La2Pd4Pt2Ga in C2/m, monoclinic
functional: rMS-RPBEl
remark: doubtful: it includes the strain energy of another functional's geometry
E_mix (ref. La2Pt6Ga and La2Pd6Ga, both C2/m): -12.65 meV atom⁻¹